DFT results

Q: What does DFT-r2SCAN give for ErNi2Al3 intermetallic (P6/mmm, hexagonal)?
A: The ΔE_f is -0.7 eV atom⁻¹.

Task: estimate the RPBE result for the (101) surface of AuIn (Pnma).
Answer: work function Φ 3.9 eV